DFT results

Mo(110), with half a layer of O in threefold hollows (2×1), C atom (in C4H10N; bonded to 3 H and C; C-C 1.51 Å) of reacted Hf(NEt2)4 (split into C12H30HfN3 (on O) and C4H10N (on Mo)), coverage 0.55 per nm² / PBEsol ΔSCF on r2SCAN+rVV10 geometries (remark: its lab check passed, but had no case like this; other products may be lower) / core-level C 1s binding energy (from the Fermi level, calibrated to one measured line) 284.45 eV
H interstitial in amorphous In-Sn-Zn-O (In:Sn:Zn = 4:1:1), 150-atom cell, configuration 6 / HSE06 (relaxed in HSE06) + transition-state theory with r2SCAN prefactors (remark: a learned potential made the glass; the activation energy is too high, to judge by measurements on In-Ga-Zn oxides) / log10 of the defect's diffusivity in cm²/s (charge +1, at 100 °C) -19.8 / log10 of the defect's diffusivity in cm²/s (charge +1, at 200 °C) -15.9 / log10 of the defect's diffusivity in cm²/s (charge +1, at 300 °C) -13.3 / log10 of the defect's diffusivity in cm²/s (charge +1, at 400 °C) -11.5
wurtzite GaN (space group P63mc), Mg on Ga's site next to interstitial Li, charge 0, atom: N with 1 Li at 1.94 Å, 3 Ga at 1.94 to 1.95 Å and 1 Mg at 2.11 Å, 1.9 Å from the defect / HSE06 ΔSCF on r2SCAN geometries (remark: such values missed their lab check) / core-level N 1s binding-energy shift (relative to the perfect crystal) -0.33 eV
the aqueous cleavage of the Si-N bond of Si(NH2)2(OH)-NHSiH3 (a cluster model of silicon nitride) by acid hydrolysis with H3O⁺, 2 further explicit waters, etchant at 1 mol/L, associative path / ωB97M-V/C-PCM//B3LYP-D4 (remark: this method missed its lab check; probably overstates the barrier, as another protonated group would leave first; ωB97M-V's Si-N barriers are far below those from measured etch rates) / Gibbs energy barrier at 25 °C (largest rise from the reactants or any minimum reached first) 57.5 kJ/mol / log10 of the Eyring rate per bond in s⁻¹ (25 °C, 1 mol/L of etchant) 2.7
reaction SiH4* + F* → SiH3* + HF* on Ru/Si-terminated CsCl-type RuSi(110) precovered with 12.3 F per nm², 0.97 nm² of surface per periodic cell / r2SCAN+rVV10//rev-vdW-DF2 (remark: the same calculation in rev-vdW-DF2 missed its lab check on clean surfaces' barriers; the layer has a lower arrangement that the search missed; the surface itself rearranges; the layer rearranges into a lower form than its reference; may include a further rebuilding of the surface; it binds differently on the clean surface) / energy of the transition state less that on the clean surface, both relative to the gas 1.66 eV
amorphous In2O3, In atom (neighbours O at 2.06, 2.10, 2.16, 2.16 and 2.31 Å; nearest metal In at 3.13 Å; 2.87 Å from the defect) at interstitial H (charge +1; as a hydroxyl; nearest metals In at 2.6 Å, In at 2.7 Å, In at 2.8 Å, In at 2.9 Å and In at 2.9 Å) / r²SCAN (remark: such values missed their lab check, which had only other elements; a learned potential made the glass) / quadrupole coupling C_Q of ¹¹⁵In -311 MHz / field-gradient asymmetry η 0.51
organosilicate glass (SiCOH) with CH3/Si = 1 (Si₂₂C₂₂O₃₃H₆₆ model), reaction Si-CH3 + HBr → Si-Br + CH4 of one molecule with one Si-CH3 bond, one bond chosen as typical, d = 1.84 Å, attacked Si: O 1.62/1.63/1.63 Å, C 1.84 Å, leaving C: 3 H + 1 Si, at 111/111/111° to the bond / transition-state theory on r2SCAN+rVV10 (remark: not checked against measurements; the glass is a bond-switching model; no tunnelling or back reaction) / log10 of the prefactor in s⁻¹ (including the zero-point term, 25 °C) 12.2 / log10 of the rate constant in s⁻¹ (once the molecule is beside the bond, 400 °C) 0.1 / log10 of the rate per bond in s⁻¹ (in equilibrium with the gas at 1 bar, 400 °C) -6.4 / log10 of the prefactor in s⁻¹ (including the zero-point term, 400 °C) 12.4 / log10 of the rate constant in s⁻¹ (once the molecule is beside the bond, 900 °C) 5.4 / log10 of the rate per bond in s⁻¹ (in equilibrium with the gas at 1 bar, 900 °C) -1.2
bare (001) surface of monoclinic HfO₂, Cl atom (bonded to Si; Cl-Si 2.16 Å) of intact adsorbed Si2Cl6, coverage = 0.95/nm2 / r2SCAN+rVV10 (remark: the surface is metastable, as it has a lower form; at best metastable, as a reacted form is lower) / height above the adsorbate-free surface's top heavy atom 2.9 Å
Zn on Si's site near the interface of amorphous SiO2 on amorphous InGaZnO4 (model 2), 5.7 Å into the amorphous SiO2 from interface 2, at a site bonded to 4 O, Fermi level at the VBM of amorphous InGaZnO4, against hcp Zn and Si / HSE (remark: one site in one model; a hybrid's energy for a metal is a doubtful reference; not checked against measurements) / formation energy (charge -1) 10.57 eV / formation energy (charge -2) 12.58 eV
Ni3Sn4 (space group C2/m), Ni3Sn4-type structure, axes b < c < a, β = 105°, in shear on (001) along [010], other stresses relaxed / RPBE (remark: not checked against measurements) / engineering shear strain at the peak stress 17.5 %
gaseous methanesulfonic acid (MeSO3H), C atom (bonded to 3 H and S), free molecule / all-electron r2SCAN ΔSCF on r2SCAN+rVV10 geometries / core-level C 1s binding-energy shift (relative to C bonded to 4 H in gaseous CH4) 1.28 eV
clean Cu(110) + 2.8 Br/nm², recoil ejection of Br from the surface, single trajectory, topmost Br bonded to 2 Cu atoms of the slab and given 3.941 eV of kinetic energy along the outward normal, 0.72 nm² supercell, T = 0 K / r2SCAN molecular dynamics / magnetic moment within the Br's atomic spheres (at 17.18 fs) 0.00 μB / magnetic moment within the Br's atomic spheres (at 37.69 fs) 0.00 μB / magnetic moment within the Br's atomic spheres (at 62.6 fs) 0.00 μB / magnetic moment within the Br's atomic spheres (at 87.82 fs) 0.00 μB / magnetic moment within the Br's atomic spheres (at 123.06 fs) 0.35 μB / magnetic moment within the Br's atomic spheres (at 158.93 fs) 0.41 μB